| compound | system | method | result |
|---|---|---|---|
| gaseous Ti(C14H25N2)2(NMe2)2 (C14H25N2 has SMILES CC(=NC1CCCCC1)[N-]C1CCCCC1) | from the crystal with space group P21, 2 formula units per primitive cell | r²SCAN on an unrelaxed geometry taken from a crystal | energy of the S = 1 state relative to the S = 0 state 196 kJ/mol |
| gaseous Mo(C5H4tBu)2Br2 | from the crystal with space group P21212, 2 formula units per primitive cell | r²SCAN on an unrelaxed geometry taken from a crystal | energy of the S = 1 state relative to the S = 0 state 112 kJ/mol |
| gaseous Ti(C12H20N)(C7H7) (C12H20N has SMILES CC(C)(C)c1ccc(C(C)(C)C)[n-]1, C7H7 has SMILES C1=CC=C[CH-]C=C1) | from the crystal with space group P21/c, 4 formula units per primitive cell, hypothetical packing copied from the Zr analogue | r²SCAN on geometries relaxed in each spin | energy of the S = 1 state relative to the S = 0 state 99 kJ/mol |
| gaseous Co(C10H20N3S2)3 (C10H20N3S2 has SMILES CCN(CC)C(=S)N=C([S-])N(CC)CC) | from the crystal with space group P21/c, 4 formula units per primitive cell | r²SCAN on an unrelaxed geometry taken from a crystal | energy of the S = 1 state relative to the S = 0 state 115 kJ/mol; energy of the S = 2 state relative to the S = 0 state 193 kJ/mol |
| gaseous FeRu2(CO)12 | from the crystal with space group Aea2, 4 formula units per primitive cell | r²SCAN on an unrelaxed geometry taken from a crystal | energy of the S = 1 state relative to the S = 0 state 169 kJ/mol; energy of the S = 2 state relative to the S = 0 state 423 kJ/mol; energy of the S = 3 state relative to the S = 0 state 754 kJ/mol; energy of the S = 4 state relative to the S = 0 state 1098 kJ/mol; energy of the S = 5 state relative to the S = 0 state 1463 kJ/mol |
| gaseous Ru(C10H14)(C10H8) (C10H14 has SMILES CC1=CCC2C=CCC1C2, C10H8 has SMILES c1ccc2ccccc2c1) | from the crystal with space group P21/c, 4 formula units per primitive cell | r²SCAN on an unrelaxed geometry taken from a crystal | energy of the S = 1 state relative to the S = 0 state 225 kJ/mol |
| gaseous Co(C8H5F3NO)3 (C8H5F3NO has SMILES [O-]C(=Cc1ccccn1)C(F)(F)F) | from the crystal with space group P21/c, 4 formula units per primitive cell | r²SCAN on an unrelaxed geometry taken from a crystal | energy of the S = 1 state relative to the S = 0 state 109 kJ/mol; energy of the S = 2 state relative to the S = 0 state 167 kJ/mol |
| gaseous Zr(C9H16NO2)2(NEt2)2 (C9H16NO2 has SMILES COCCCN=C(C)C=C(C)[O-]) | from the crystal with space group C2/c, 2 formula units per primitive cell | r²SCAN on an unrelaxed geometry taken from a crystal | energy of the S = 1 state relative to the S = 0 state 252 kJ/mol |
| gaseous Ti(C7H13BN)Cl3 | from the crystal with space group P21, 2 formula units per primitive cell | r²SCAN on an unrelaxed geometry taken from a crystal | energy of the S = 1 state relative to the S = 0 state 203 kJ/mol |
| gaseous Hf(C13H21)(C7H7) (C13H21 has SMILES CC(C)(C)c1cc[c-](C(C)(C)C)c1, C7H7 has SMILES C1=CC=C[CH-]C=C1) | from the crystal with space group P21/c, 4 formula units per primitive cell, hypothetical packing copied from the Zr analogue | r²SCAN on an unrelaxed geometry taken from a crystal | energy of the S = 1 state relative to the S = 0 state 192 kJ/mol |
| gaseous Ni(C8H16N3S2)2 (C8H16N3S2 has SMILES CCN(CC)C([S-])=NC(=S)N(C)C) | from the crystal with space group P21/c, 2 formula units per primitive cell | r²SCAN on an unrelaxed geometry taken from a crystal | energy of the S = 1 state relative to the S = 0 state 104 kJ/mol |
| gaseous Pd(C12H28NP2Te2)2 (C12H28NP2Te2 has SMILES CC(C)P(=[Te])(N=P([Te-])(C(C)C)C(C)C)C(C)C) | from the crystal with space group P-1, 1 formula unit per primitive cell | r²SCAN on an unrelaxed geometry taken from a crystal | energy of the S = 1 state relative to the S = 0 state 163 kJ/mol |